Computed values

[r²SCAN + Boltzmann transport with a constant relaxation time] Zr3Hg (space group Pm-3n, no. 223), r2SCAN-relaxed structure (remark: this method missed its lab check on Hall coefficients for a constant mean free path): ordinary weak-field Hall coefficient at 295 K (negative if electron-like) = 1.06 ×10⁻¹⁰ m³/C